PBE+D3(BJ) gives a two-dimensional crystal of TiS2 (titanium disulfide) [P-3m1] (5L) a cleavage energy of 0.57 J/m². PET-OMAD-S (machine-learned potential) predicts that the (11-20) surface of ScGaO3 [R3c] (7.7 Å film) has a surface energy of 1.33 J/m².